Simulation summary

Cs2Y7CBr18 [R-3]
functional: r2SCAN+rVV10
net magnetic moment μ: 0.0 μ_B/atom

MnAlTeO₆ [C2/c, no. 15]
functional: r2SCAN+U
net magnetic moment μ: 0.4 μ_B/atom

MoFe2 [Fd-3m]
functional: r²SCAN
net magnetic moment μ: 1.8 μ_B/atom

Co₄Ni₂Rh₃ [C2/m, no. 12]
functional: r²SCAN
net magnetic moment μ: 1.3 μ_B/atom

SrNiPuO₆ [C2/c, no. 15]
functional: r2SCAN+U
net magnetic moment μ: 0.0 μ_B/atom

MgZrCoPt [F4̄3m, no. 216]
functional: r²SCAN
net magnetic moment μ: 0.0 μ_B/atom

Mn2FeRh3 [P4/mmm]
functional: r²SCAN
net magnetic moment μ: 2.2 μ_B/atom

CsMnSn₃O₈ [P1, no. 1]
functional: r2SCAN+U
net magnetic moment μ: 0.0 μ_B/atom

Y₆NiPd [Pmc2₁, no. 26]
functional: r²SCAN
net magnetic moment μ: 0.2 μ_B/atom

Li3USn2S6 [C2/m]
functional: r²SCAN
net magnetic moment μ: 0.0 μ_B/atom

MnAl₅ [P6̄2m, no. 189]
functional: r²SCAN
net magnetic moment μ: 0.0 μ_B/atom

FeInO [P4/mmm, no. 123]
functional: r2SCAN+rVV10
net magnetic moment μ: 0.0 μ_B/atom

Rb₂PuO₃ [C2/m, no. 12]
functional: r2SCAN+U
net magnetic moment μ: 0.7 μ_B/atom

USnO [P4/nmm, no. 129]
functional: r²SCAN
net magnetic moment μ: 0.9 μ_B/atom

BaFe₂O₄ [Cmc2₁, no. 36]
functional: r2SCAN+U
net magnetic moment μ: 0.0 μ_B/atom

YCr₄C₄ [I4/m, no. 87]
functional: r²SCAN
net magnetic moment μ: 0.4 μ_B/atom

K₂PuPd₃H₁₂ [R3̄m, no. 166]
functional: r²SCAN
net magnetic moment μ: 0.3 μ_B/atom

YZr₂Sn [Cmcm, no. 63]
functional: r²SCAN
net magnetic moment μ: 0.0 μ_B/atom

Al₂CrO₅ [C2/c, no. 15]
functional: r2SCAN+U
net magnetic moment μ: 0.2 μ_B/atom

Rb2RhU3O12 [R-3m]
functional: r²SCAN
net magnetic moment μ: 0.0 μ_B/atom

Np(OH)₂Cl [P2₁/m, no. 11]
functional: r²SCAN
net magnetic moment μ: 0.0 μ_B/atom

K₇SrGd₂B₁₅O₃₀ [R32, no. 155]
functional: r²SCAN
net magnetic moment μ: 0.3 μ_B/atom

Y6RhTe5 [C2/m]
functional: r2SCAN+rVV10
net magnetic moment μ: 0.1 μ_B/atom

gamma′-Fe₄N [Pm3̄m, no. 221]
functional: r²SCAN
net magnetic moment μ: 2.2 μ_B/atom
observed: saturation moment per atom 1.78 μB (cubic, low temperature)

Y₆NiIr₅ [Cmmm, no. 65]
functional: r²SCAN
net magnetic moment μ: 0.1 μ_B/atom

Fe6CoAl [P4/mmm]
functional: r²SCAN
net magnetic moment μ: 2.2 μ_B/atom

ZnFeP₂O₇ [P2₁/c, no. 14]
functional: r2SCAN+U
net magnetic moment μ: 0.0 μ_B/atom

V₁₂CoSi₃ [Pmmm, no. 47]
functional: r²SCAN
net magnetic moment μ: 0.0 μ_B/atom

VNiPt₆ [P4/mmm, no. 123]
functional: r²SCAN
net magnetic moment μ: 0.0 μ_B/atom

La₄MgTi₃O₁₂ [P1̄, no. 2]
functional: r2SCAN+U
net magnetic moment μ: 0.1 μ_B/atom

Cs₂U(BO₃)₂ [R3̄m, no. 166]
functional: r2SCAN+U
net magnetic moment μ: 0.2 μ_B/atom

MnTi₂(PO₄)₃ [R3̄c, no. 167]
functional: r2SCAN+U
net magnetic moment μ: 0.2 μ_B/atom